Calculated properties

When MnTe (Cmc21, orthorhombic) is calculated with HSE06, the magnetic moment per atom is 0.0 μ_B/atom.